DFT results

According to r2SCAN with spin–orbit coupling, SnRuMn₂ in I4̄m2 has an orbital moments (spins along c, Sn) of 0.005 μB.
According to r2SCAN, 197Au Mössbauer spectroscopy of Ga₃AuCa₂ in Cm has a quadrupole splitting (Au) of 2.23 mm/s, a field gradient Vzz (Au) of 21.0 ×10²¹ V/m² and a field gradient's asymmetry (Au) of 0.13.